Task: estimate the PET-OMAD-S (machine-learned potential) result for Ge₇Si (Amm2) (+6.75% shear, axes [001] and [100]).
Answer: E_strain 16.24 meV atom⁻¹ and shear stress 3.362 GPa